Compound  Symmetry  Functional  11 component of the elastic stiffness tensor in Voigt notation [GPa]  12 component of the elastic stiffness tensor in Voigt notation [GPa]  13 component of the elastic stiffness tensor in Voigt notation [GPa]  33 component of the elastic stiffness tensor in Voigt notation [GPa]  44 component of the elastic stiffness tensor in Voigt notation [GPa]  14 component of the elastic stiffness tensor in Voigt notation [GPa]
Zr<sub>3</sub>Ru<sub>4</sub>Zn  R-3m, rhombohedral  DFT-r2SCAN  304  135  137  306  77.4  6.0